Computed values

Si(111), with one H on each top Si atom, then modified (H replaced by I: 7.8 per nm²), recoil ejection of I from the surface, kick along the outward normal to the I atom, which has 1 I-Si bond to the surface and is outermost, 1.15 nm² cell at 0 K, one trajectory after a recoil of 3.238 eV / r2SCAN molecular dynamics / normal kinetic energy of the I atom at 23.68 fs 2.62 eV / normal kinetic energy of the I atom at 51.5 fs 1.78 eV / normal kinetic energy of the I atom at 87.27 fs 1.07 eV / normal kinetic energy of the I atom at 131 fs 0.76 eV / normal kinetic energy of the I atom at 178.69 fs 0.56 eV